{"formula": "K2UGeO6", "sg": "P42/m", "xc": "r2SCAN, of the electrons alone, at long wavelengths", "birefringence": 0.002, "refractive index": 1.811}
{"formula": "MgAsSe2I", "sg": "C2/m", "xc": "r2SCAN+rVV10", "formation energy [eV/atom]": -0.71}
{"formula": "Ta2NbN3S3", "sg": "Pmmn", "xc": "r²SCAN", "mean mass of the heavier carrier [mₑ]": 0.59}
{"formula": "chromium sulfur bromide", "sg": "Pmmn", "xc": "r2SCAN+rVV10", "density-of-states mass of the electrons [mₑ]": 3.46, "electron mass in the lightest direction [mₑ]": 0.23, "electron mass in the heaviest direction [mₑ]": 33.3, "electrons' distance to the next band at their edge [eV]": 0.00, "density-of-states mass of the holes [mₑ]": 0.87, "hole mass in the lightest direction [mₑ]": 0.50}
{"formula": "LaZnPO", "sg": "R-3m", "case": "temperature: 300", "xc": "r²SCAN", "lattice thermal conductivity in its best direction at 300 K by the Boltzmann equation in r2SCAN [W/(m K)]": 10.17, "lattice thermal conductivity in r2SCAN at 300 K in the worst direction [W/(m K)]": 5.76, "ratio of the lattice thermal conductivity in r2SCAN at 300 K in the best direction to that in the worst": 1.8, "mean lattice thermal conductivity with one isotope of each element at 300 K by the Boltzmann equation in r2SCAN [W/(m K)]": 8.86, "mean width of the phonons, as a share of their frequency, in r2SCAN at 300 K [%]": 2.2, "share of the lattice thermal conductivity that is tunnelling between modes at 300 K by the Boltzmann equation in r2SCAN [%]": 2}
{"formula": "CaGa3", "sg": "I41/amd", "xc": "r2SCAN+rVV10", "magnetic moment [μB/atom]": 0.00}
{"formula": "Bi4CdSe7", "sg": "P-3m1", "xc": "vdW-DF3-opt2", "formation energy [eV/atom]": -0.41}
{"formula": "Nb2Te", "sg": "P4/mmm", "xc": "r2SCAN+D4", "energy above competing phases [meV/atom]": 16, "states at Fermi level [per eV per atom]": 0.79}
{"formula": "chromous chloride", "sg": "P42/mnm", "case": "gap: HSE06, wavelength: 589, thickness: 500", "xc": "r2SCAN+rVV10 with independent particles and HSE06's gap", "electronic permittivity by independent particles": 3.62}
{"formula": "Ti7C", "sg": "R3m", "xc": "GGA-PBEsol", "formation energy [eV/atom]": -0.23}
{"formula": "TiNiP8", "sg": "P-31c", "xc": "r²SCAN", "largest atomic moment [μB]": 0.43, "magnetisation [T]": 0.00, "size of the spin polarisation at Fermi level [%]": 0.0, "lead of parallel spins over the best other order [meV per magnetic atom]": -4.8}
{"formula": "LiMoGa2", "sg": "I4/mmm", "xc": "a learned potential, on a structure that the potential relaxed and DFT didn't", "volume by a learned potential, on a structure that it relaxed and DFT didn't [Å³ per atom]": 14.28, "formation energy by a learned potential, on a structure that it relaxed and DFT didn't [eV per atom]": -0.066, "energy above rivals by a learned potential, on a structure that it relaxed and DFT didn't [meV per atom]": 204}
{"formula": "SnWO4", "sg": "Pnna", "xc": "r2SCAN+rVV10", "magnetic moment [μB/atom]": 0.00}
{"formula": "TiTa6W", "sg": "R3m", "xc": "GGA-PBEsol", "coherence length without defects [nm]": 36, "product of λ and the phonons' mean square energy [meV²]": 245, "logarithmic mean energy of the phonons that couple [meV]": 14.4}
{"formula": "HgB2Te4", "sg": "I-4", "xc": "r²SCAN", "magnetic moment [μB/atom]": 0.00}
{"formula": "KSr2Rh", "sg": "P-3m1", "xc": "r²SCAN", "volume [Å³/atom]": 45.7}